Simulation summary

At the DFT (r2SCAN) level, the (10-10) surface of hexagonal Co2Ge3Ni4 (space group P63/mcm) shows a hydrogen adsorption energy calculated with the r²SCAN functional of -0.69 eV, an E_ads of CH3 (r2SCAN) of 0.49 eV and an E_ads(H) − E_ads(CH3) (r²SCAN) of -1.18 eV.